Calculated properties

InAl3Se2Te4 in Imm2, on the lattice of InSb3Se2Te4 by HSE06 (remark: doubtful: a control may not isolate what it is meant to, or may not be quite as described) -> density of states N(E) averaged over approximately E_F ± 0.2 eV 0.357 states/eV per atom